Calculated properties

When a Ba atom occupying a Hf lattice site complexed with a Ta atom occupying a Hf lattice site (Ba_Hf–Ta_Hf) in monoclinic HfO₂ (charge 0, spin 1/2, about C1 symmetry, nucleus: Hf with 7 O at 2.00 to 2.77 Å, 2.77 Å from the atom with the most spin) is calculated with r2SCAN on HSE06 geometries (remark: this charge is never the stable one; the isotropic part lacks core polarization), the isotropic hyperfine coupling constant of ¹⁷⁷Hf is -14.3 MHz and the axial part (A∥ − A_iso)/2 of the ¹⁷⁷Hf hyperfine tensor is 0.29 MHz.

We ran LAK on r2SCAN geometries on an O atom (bonded to 1 In, 1 Ga and 2 Zn; 3.71 Å from the defect) at interstitial H (charge +1; as a hydroxyl; nearest metals Zn at 2.4 Å, Zn at 2.5 Å, In at 2.5 Å, Ga at 2.7 Å and In at 2.7 Å) in non-crystalline In–Ga–Zn oxide with [In]:[Ga]:[Zn] = 2:1:3 (remark: such values missed their lab check; a learned potential made the glass; includes a lasting rearrangement of the glass; the sign means little, as η is near 1) and found that its nuclear quadrupole coupling constant C_Q of ¹⁷O is -3.10 MHz.

We ran G0W0@ωB97X-D3(BJ)//ωB97X-D3(BJ) on gaseous TaCl2Br3 (name: tribromodichlorotantalum) (remark: not checked against measurements) and found that its binding energy of occupied level 1 counted down from the HOMO, degenerate levels counted once is 10.4 eV, its binding energy of occupied level 2 counted down from the HOMO, degenerate levels counted once is 11.1 eV, its binding energy of occupied level 3 counted down from the HOMO, degenerate levels counted once is 11.4 eV, its binding energy of occupied level 4 counted down from the HOMO, degenerate levels counted once is 11.5 eV, its binding energy of occupied level 5 counted down from the HOMO, degenerate levels counted once is 12.3 eV and its binding energy of occupied level 6 counted down from the HOMO, degenerate levels counted once is 12.7 eV.

When the band of the Hf-N stretch of N bonded to two C and Hf (mixed with the rock of CH3 bonded to N; one mode per cell) at the reacting site after the step N-H* + Hf(NMe2)4 → N-Hf(NMe2)3* + HNMe2 on β-phase Si₃N₄ (0001) surface with areal densities of 6.0 NH₂/nm² and 6.0 NH/nm² (in-plane cell area of 1.5 nm²) is calculated with PBEsol (remark: such values missed their lab check in r2SCAN+rVV10; the product may have lower forms; less sure, as it couples to atoms that were held), the harmonic vibrational wavenumber ν̃ is 512 cm-1.

We ran ωB97X-D3(BJ) on an intermediate in the gas-phase reaction RuF₅ + Si₂Cl₆ → Ru(SiCl₃)F₄ + SiCl₃F (quartet, whose only reacting bonds are the old Ru-F and the new Si-F) and found that its molar entropy at 298 K and 1 bar referenced to the isolated reactants is -152.3 J/(mol K), its Ru–Cl distance for the extra bond between the two reactants is 2.49 Å, its Mayer bond order for the additional inter-reactant Ru-Cl bond is 0.48, its overall charge on the first reactant's atoms by Hirshfeld (stockholder) partitioning is -0.43 e and its summed atomic spin populations Σρ_spin of the reactant 1 fragment is 2.05.

We ran PBEsol on r2SCAN geometries on one impact of a neutral 25 eV Ar atom on α-quartz SiO₂(0001) with 9.7 geminal silanols per nm² and an OH-for-F exchange density of 9.7 nm⁻² (normal incidence, aimed 0.1 Å from the highest Si atom, on a line passing 0.91 Å from an F 1.3 Å above the top and 0.10 Å from an Si at the top, slab at 0 K, at the moment of greatest force on the projectile) (remark: not checked against measurements; one trajectory, not a mean) and found that its system potential energy measured from that of the unperturbed target and the free projectile is 6.41 eV.

We ran PBEsol on HSE06 geometries on a Ru atom occupying a Sn lattice site (Ru_Sn) in rutile SnO₂ (space group P4₂/mnm) (charge +1, spin 3/2, about D2h symmetry, nucleus: Sn with 6 O at 2.04 to 2.12 Å, 3.2 Å from the atom with the most spin, mean of 2 alike) (remark: the isotropic part lacks core polarization) and found that its isotropic component of the tin-119 hyperfine tensor is -195 MHz and its anisotropic ¹¹⁹Sn hyperfine coupling constant b (A∥ = a + 2b) is -6.69 MHz.

We ran r2SCAN+rVV10 on the reaction 1/2 H2(g) → H(surface) on initially bare Rh(100), after adsorbing 0.9 H per nm² (1.15 nm² cell) (remark: this method missed its lab check; its electronic state is in doubt) and found that its average reaction energy from zero to this coverage is -0.64 eV.